Computed values

* NiBiF6 (R-3), Cd_Ni center, 1 in 4: HSE density of states within about 0.4 eV of the Fermi energy 0.012 states/eV per atom
* La2PdAl6, (10-10) film, about 10 Å thick (on the ordered crystal's own axes), with Zn for the outermost Al: optB88-vdW electron work function 2.5 eV